First-principles data

formula	symmetry	case	functional	remark	result	measured
Co2 Pm1 Si2	I4/mmm	-	r2SCAN	-	density 6.96 g/cm³; energy above competing phases -88 meV/atom; states at Fermi level 0.48 per eV per atom	-
Ti7V2B6C5	Cmmm	-	r2SCAN	-	density 4.91 g/cm³; energy above competing phases 38 meV/atom; cohesive energy 6.84 eV/atom; states at Fermi level 0.30 per eV per atom	-
N2 Ta1 Zn1	R3m	-	r2SCAN	-	density 10.17 g/cm³; cohesive energy 5.42 eV/atom; states at Fermi level 0.391 per eV per atom	-
Ta5 Zn1	P2₁/m	-	r2SCAN	-	volume 17.4 Å³/atom	-
K2 Mg1 Sn1	Cmcm	(130)-oriented surface	r2SCAN	-	surface energy 0.30 J/m2	-
Be1 P4 Si2 Zn1	I-4	-	r²SCAN+rVV10	-	energy of formation -0.41 eV/atom	-
Cu1 In11 O48 W12	C2/m	-	r²SCAN+U	-	volume 12.0 Å³/atom	-
SrBi2O4	C2/m	Pb on Bi's site	the study of a defect (r²SCAN+rVV10, against HSE06's band edges, with one trapped carrier's self-interaction removed)	-	defect's formation energy in mid-gap, under the growth that favours it 0.36 eV; peak energy of the acceptor's emission 1.76 eV; defect's classical barrier to capture 1.07 eV	-
beryllium monoxide (BeO)	Fm-3m	-	r2SCAN	-	density 3.50 g/cm³; energy above competing phases 504 meV/atom; cohesive energy 5.79 eV/atom	BeO (P63mc): cohesive energy = 1183.1 kJ/mol (298 K, standard enthalpy of atomisation); BeO (wurtzite, P63mc): density = 3.03 g/cm³
barium lead oxide (BaPbO₃)	R-3c	-	r2SCAN	-	calculated least direct gap 0.37 eV	-
rubidium aluminate (RbAlO₂)	Fd-3m	(331)-oriented surface	r2SCAN	-	surface energy 1.20 J/m2	-
Ti3GeSi2	Cmcm	(001) surface, sites: 1	RPA, on RPBE's structures	-	adsorption energy of H in the RPA -0.23 eV; adsorption energy of N in the RPA -1.29 eV; adsorption energy of H less that of N in the RPA 1.07 eV	-
Cs2BaCaH6	Fm-3m	(210) surface	r2SCAN	-	surface energy 0.40 J/m2	-
Cs2TaVN4	F-43m	-	HSE06	-	calculated band gap 2.02 eV	-
Ga1 Pt2 Si3	R3m	-	r2SCAN	-	net moment 0.00 μB/atom	-
O9 Y4	C2/m	(001)-oriented surface	r²SCAN+rVV10	-	surface energy 0.66 J/m2	-
Hf1 Mg1 O4 Zn1	P4₁22	-	r2SCAN	-	volume 11.6 Å³/atom	-
SrTcO3	Pnma	-	r2SCAN	-	shear modulus 80 GPa; Young's modulus 210 GPa	-
Cu1 Ni1 Te2	P3m1	-	r2SCAN	-	volume 23.4 Å³/atom	-
Li1 O3 Pa1	R-3m	-	r²SCAN+rVV10	-	net moment 0.00 μB/atom	-
Li6InN3	P-1	-	r²SCANh	-	calculated band gap 2.51 eV	-
ordered K₀.₅Na₀.₅SrIr₃Si₃	P4mm	-	r²SCAN+rVV10	-	net moment 0.00 μB/atom	-
Co1 Fe1 Mo1 Si2 Ta1	Pmn2₁	(120)-oriented surface	r2SCAN	on (120), next to Co, Fe, Mo, Si and Ta	barrier to splitting gaseous N2 in r2SCAN 0.38 eV; barrier to splitting adsorbed N2 in r2SCAN 1.13 eV; transition-state energy for splitting N2 in r2SCAN 0.38 eV; energy of N2's fragments side by side in r2SCAN -1.39 eV	-
K3 O5 V1	Cm	-	r2SCAN	-	shear modulus 14 GPa; Young's modulus 36 GPa	-